We ran PBEsol ΔSCF on r2SCAN geometries on a nearest-neighbor Vac_O–Vac_O pair in periclase (magnesia) (charge 0, atom: Mg with 4 O at 2.10 to 2.12 Å, 2.1 Å from the defect) (remark: such values missed their lab check, which had only other elements; the frozen core may make Mg's shifts 10 to 20% too large) and found that its change in magnesium 2p binding energy from its perfect-crystal value is -0.59 eV.
We ran PBEsol ΔSCF on r2SCAN geometries on a nearest-neighbor Mg_Si–Mg_Si pair in α-quartz silicon dioxide (P3221) (charge 0, atom: Mg with 4 O at 1.88 to 2.16 Å, part of the defect) (remark: such values missed their lab check, which had only other elements; the frozen core may make Mg's shifts 10 to 20% too large) and found that its ΔE_B(Mg 2p) relative to Mg_Si (q = -2) is 4.15 eV.
When a nearest-neighbor Mg_Zn–W_In pair in InGaZnO4 (IGZO) (P2/m) (Ga and Zn ordered in rows, charge +3, on the In site with 6 O at 2.15 to 2.21 Å, atom: Mg with 5 O at 1.95 to 2.12 Å, part of the defect) is calculated with PBEsol ΔSCF on r2SCAN geometries (remark: such values missed their lab check, which had only other elements; the frozen core may make Mg's shifts 10 to 20% too large), the ΔE_B(Mg 2p) relative to Mg_Zn (q = 0) is 0.89 eV.
We ran PBEsol ΔSCF on r2SCAN geometries on a nearest-neighbor Mg_Hf–Si_Hf pair in monoclinic hafnia (P21/c) (charge -2, atom: Mg with 6 O at 1.98 to 2.19 Å, part of the defect) (remark: such values missed their lab check, which had only other elements; the frozen core may make Mg's shifts 10 to 20% too large) and found that its ΔE_B(Mg 2p) relative to Mg_Hf (q = -2) is -0.17 eV.